DFT results

Calculations on an O atom (bonded to 1 In, 1 Ga and 1 Zn; 3.99 Å from the defect) at an O vacancy (charge 0; the missing O was bonded to 2 Ga and 1 Zn; nearest metals In at 2.1 Å, Zn at 2.1 Å, Ga at 2.2 Å, Ga at 2.9 Å and In at 3.2 Å) in amorphous form of InGaZnO4 with r2SCAN meta-GGA (remark: not checked against measurements; a learned potential made the glass; with the core hole its sign may differ) yield an initial-state O 1s binding-energy shift (relative to its element's mean in the defect-free film) of -0.17 eV and an initial-state O 1s binding-energy shift (relative to the same atom without the defect) of 0.63 eV.

Calculations on an O atom (bonded to 1 In and 2 Ga; 2.70 Å from the defect) at interstitial H (charge -1; as a hydroxyl; nearest metals Ga at 2.4 Å, In at 2.5 Å, In at 2.8 Å, Ga at 2.9 Å and Ga at 3.0 Å) in amorphous In-Ga oxide (In:Ga = 1:2) with r2SCAN meta-GGA (remark: not checked against measurements; a learned potential made the glass; it may ionize in a larger cell; metals trap two of the electrons, and in HSE06 such forms are almost never as stable as charge +1; without the cell's charged background, about 0.2 eV higher per unit of positive charge; with the core hole its sign may differ) yield an initial-state O 1s binding-energy shift (relative to its element's mean in the defect-free film) of -0.17 eV and an initial-state O 1s binding-energy shift (relative to the same atom without the defect) of 0.04 eV.

With r2SCAN meta-GGA, we obtain for an O atom (bonded to 2 In and 2 Ga; 3.65 Å from the defect) at an O vacancy holding one H (charge -1; as H on metal; the missing O was bonded to 2 In and 1 Ga; nearest metals In at 1.9 Å, Ga at 2.1 Å, In at 2.3 Å, Zn at 2.7 Å and Zn at 3.2 Å) in amorphous multicomponent oxide with In, Ga and Zn cations in a mole ratio of 2:1:1 (remark: not checked against measurements; a learned potential made the glass; it may ionize in a larger cell; metals trap two of the electrons, and in HSE06 such forms are almost never as stable as charge +1; without the cell's charged background, about 0.2 eV higher per unit of positive charge; with the core hole its sign may differ) an initial-state O 1s binding-energy shift (relative to its element's mean in the defect-free film) of 0.76 eV and an initial-state O 1s binding-energy shift (relative to the same atom without the defect) of -0.06 eV.

With r2SCAN meta-GGA, we obtain for an O atom (bonded to 2 In, 1 Ga and 1 Zn; 3.90 Å from the defect) at interstitial H (charge +1; as a hydroxyl; nearest metals Ga at 2.4 Å, Ga at 2.6 Å, In at 2.8 Å, Zn at 3.1 Å and In at 3.3 Å) in amorphous multicomponent oxide with In, Ga and Zn cations in a mole ratio of 1:1:2 (remark: not checked against measurements; a learned potential made the glass; without the cell's charged background, about 0.2 eV higher per unit of positive charge; with the core hole its sign may differ) an initial-state O 1s binding-energy shift (relative to its element's mean in the defect-free film) of -0.22 eV and an initial-state O 1s binding-energy shift (relative to the same atom without the defect) of 0.49 eV.

With r2SCAN meta-GGA, we obtain for an O atom (bonded to 1 In and 3 Zn; 3.04 Å from the defect) at an O vacancy holding two H (charge +2; as one H on metal and a hydroxyl; the missing O was bonded to 1 In, 1 Ga and 1 Zn; nearest metals Zn at 1.7 Å, Ga at 2.0 Å, In at 2.8 Å, Zn at 3.3 Å and Zn at 3.3 Å) in amorphous multicomponent oxide with In, Ga and Zn cations in a mole ratio of 5:1:6 (remark: not checked against measurements; a learned potential made the glass; without the cell's charged background, about 0.2 eV higher per unit of positive charge; with the core hole its sign may differ) an initial-state O 1s binding-energy shift (relative to its element's mean in the defect-free film) of -0.09 eV and an initial-state O 1s binding-energy shift (relative to the same atom without the defect) of 0.16 eV.

With r2SCAN meta-GGA, we obtain for an O atom (bonded to 3 In and 1 Zn; 3.89 Å from the defect) at interstitial H (charge -1; as a hydroxyl; nearest metals In at 2.3 Å, Zn at 2.3 Å, In at 2.4 Å, In at 2.5 Å and In at 2.9 Å) in amorphous In-Zn oxide (In:Zn = 2:1) (remark: not checked against measurements; a learned potential made the glass; it may ionize in a larger cell; metals trap two of the electrons, and in HSE06 such forms are almost never as stable as charge +1; includes a lasting rearrangement of the glass; without the cell's charged background, about 0.2 eV higher per unit of positive charge; with the core hole its sign may differ) an initial-state O 1s binding-energy shift (relative to its element's mean in the defect-free film) of -0.70 eV and an initial-state O 1s binding-energy shift (relative to the same atom without the defect) of -0.66 eV.

Calculations on an O atom (bonded to 4 Ga; 3.65 Å from the defect) at an O vacancy (charge +2; the missing O was bonded to 3 Ga; nearest metals Ga at 2.1 Å, Ga at 2.4 Å, Ga at 3.0 Å, Ga at 3.2 Å and Ga at 3.5 Å) in amorphous Ga2O3 with r2SCAN meta-GGA (remark: not checked against measurements; a learned potential made the glass; the structure isn't a minimum in HSE06; includes a lasting rearrangement of the glass; without the cell's charged background, about 0.2 eV higher per unit of positive charge; with the core hole its sign may differ) yield an initial-state O 1s binding-energy shift (relative to its element's mean in the defect-free film) of 0.96 eV and an initial-state O 1s binding-energy shift (relative to the same atom without the defect) of 0.30 eV.